| compound | space group | case | measured | functional | E_f [eV per atom] |
|---|---|---|---|---|---|
| Zr2Se3 (zirconium selenide) | C2/m | - | - | r2SCAN | -1.58 |
| PrPd3Zn2 intermetallic | P6/mmm | - | - | r2SCAN | -0.71 |
| Cs4Ga2Se5 (cesium gallium selenide) | P-1 | - | - | r2SCAN+rVV10 | -1.26 |
| DyMn6Sn6 | P6/mmm | - | - | r2SCAN | -0.19 |
| Cs2WO4 (cesium tungsten oxide) | C2/m | - | - | r2SCAN+rVV10 | -2.40 |
| Sr2SeS | R-3m | - | - | r2SCAN+rVV10 | -2.43 |
| Nb2Pt3 intermetallic | Immm | - | - | r2SCAN | -0.73 |
| Cu2MgSn3S8 (copper magnesium tin sulfide) | R-3m | spin polarization neglected | - | r2SCAN+rVV10 | -0.69 |
| CuAsSe | Pnma | - | - | r2SCAN+rVV10 | -0.16 |
| K3Ag4Te4 (potassium silver telluride) | I-43m | - | - | r2SCAN+rVV10 | -0.58 |
| Cd2SeS | I-42d | - | - | HSE06+D3 | -0.71 |
| CaLaGe (calcium lanthanum germanide) | P6_3/mmc | - | - | r2SCAN+rVV10 | -0.64 |
| CuGePSe | Pca2_1 | - | - | r2SCAN | -0.22 |
| MgV2O6 (magnesium vanadium oxide) | C2/m | - | formation enthalpy -2208.3 kJ/mol, or -2.5431 eV/atom (298 K) | HSE06 | -2.53 |
| YRe2 intermetallic | P6_3/mmc | spin polarization neglected | YRe2 (P63/mmc): formation enthalpy -0.4691 eV/atom (298 K) | r2SCAN | -0.23 |
| Rh7CrMn6La2O24 | R-3 | - | - | HSE06 | -1.75 |
| Sr2Ga6O11 | Pnnm | - | - | HSE06 | -2.22 |
| TiZn16Si7O32 | I-4 | - | - | r2SCANh | -2.29 |
| ZrTi2O6 (zirconium titanium oxide) | P4_2/mnm | - | - | r2SCAN | -3.41 |
| BeAl2O4 | Pnma | - | formation enthalpy -2300.8 kJ/mol, or -3.4066 eV/atom (chrysoberyl, 298.15 K) | HSE06 | -3.09 |
| Mo2Fe3Si (molybdenum iron silicide) | P6_3/mmc | - | - | r2SCAN | -0.18 |
| xenotime-type ScPO4 | - | - | - | r2SCAN | -3.17 |
| ilmenite-type MnGeO3 | R-3 | - | - | r2SCAN+rVV10 | -1.95 |
| In4Se3S2 | C2/m | - | - | r2SCANh | -0.65 |